First-principles data

Within rev-vdW-DF2, the surface reaction N2O(ad) → N2(ad) + O(ad) on ethylbenzene-modified Ru(0001) (1.3 molecules nm⁻²) (1.59 nm² cell, PhEt: ethylbenzene) (remark: this method missed its lab check on clean surfaces' barriers; the clean surface's value is doubtful; the clean surface's cell may differ in width) is found to have a transition-state energy relative to that on the clean surface, both referenced to the gas phase of -0.09 eV.